Calculated properties

At the PBEsol on HSE06 geometries level, the O-O pair (O_i–O_i) in HfO2 (No. 29) (charge -1, spin 1/2, about C1 symmetry, nucleus: O with 3 Hf at 2.03 to 2.29 Å, 4.03 Å from the atom with the most spin) (remark: this charge is never the stable one; the electron may be partly the host's own) shows an isotropic ¹⁷O hyperfine coupling a of -3.37 MHz, an axial ¹⁷O hyperfine coupling b (A∥ = a + 2b) of -6.83 MHz, a quadrupole coupling eQVzz/h of ¹⁷O of 1.65 MHz and a net spin on the atom (in its Voronoi cell) of 0.042 electrons.
At the r²SCAN on HSE06 geometries level, Y on Al's site next to Y on Al's site in alpha-Al2O3 (R-3c) (charge +1, spin 1/2, about C1 symmetry, nucleus: O with 2 Al at 1.87 to 1.95 Å and 2 Y at 2.13 to 2.24 Å, 2.23 Å from the atom with the most spin) (remark: in a test radical the isotropic part was over 25% off the all-electron value) shows an isotropic ¹⁷O hyperfine coupling a of -65.4 MHz and an axial ¹⁷O hyperfine coupling b (A∥ = a + 2b) of -46.9 MHz.